Calculated properties

Ir3Ru gate on a-HfO2 by r²SCAN (remark: a learned potential made the glass; this method failed a lab check: effective work function on HfO₂) → effective work function 4.637 eV
Ir3Mo gate on a-HfO2 by r²SCAN (remark: a learned potential made the glass; this method failed a lab check: effective work function on HfO₂) → effective work function 4.594 eV